DFT results

| Compound | Space group | Case | Functional | Total magnetic moment of the cell with one extra Mn atom relative to the pristine cell [μ_B] |
|---|---|---|---|---|
| Hg2Cd2ZnTe5 | I-4m2 | interstitial Mn | r²SCAN+rVV10 | 4.88 |